Ca6SiCO2 (Fm-3m) | DFT-LDA (remark: doubtful: the cell and its end members may not have kept one structure) | energy of mixing from Ca3SiO and Ca3CO in the Pm-3m structure 16.60 meV/atom